Simulation summary

Calculations on Sn on O's site in free-standing monolayer SnO with dielectric-dependent range-separated hybrid r2SCAN (remark: a further charge may be stable) yield a stable charge state at midgap Fermi level of 0.00 e, an upper limit of the stable charge-state range of 2 e and a minimum stable defect charge q_min of -2 e.

Calculations on Ge-for-S substitution in suspended single-layer GeS with puckered (phosphorene-like) structure with HSE yield a stable charge state at midgap Fermi level of 0.00 e, an upper limit of the stable charge-state range of 1 e and a minimum stable defect charge q_min of -1 e.

Calculations on Ru_W defect in a free-standing 2H-WS₂ monolayer with HSE yield a stable charge state at midgap Fermi level of 0.00 e, an upper limit of the stable charge-state range of 1 e and a minimum stable defect charge q_min of -1 e.

With rev-vdW-DF2, we obtain for N-for-S substitution in a freestanding 1T-phase HfS₂ monolayer a stable charge state at midgap Fermi level of -1 e.

With r2SCAN+rVV10, we obtain for the Ti adatom at the S surface of suspended single-layer Janus 2H-WSSe a stable charge state at midgap Fermi level of 0.00 e.

With r2SCAN+rVV10, we obtain for Os_W defect in a free-standing 2H-WSe₂ monolayer a stable charge state at midgap Fermi level of 0.00 e.

With HSE, we obtain for O_S in free-standing monolayer penta-PdS₂ a stable charge state at midgap Fermi level of 0.00 e and an only stable charge state q of 0.00 e.

Calculations on O substituting for an inner S atom in freestanding single-layer TiS₃ with rev-vdW-DF2 yield a stable charge state at midgap Fermi level of 0.00 e.